r²SCAN predicts that Ba2PbTiO6 [Pm, No. 6] (remark: no self-trapped carrier was found) has an electron self-trapping energy of 0.00 eV.
GGA-PBEsol predicts that Ta3AuC2Sb [P2_1/m, No. 11] has a shear modulus of 76 GPa and a Young's modulus of 200 GPa.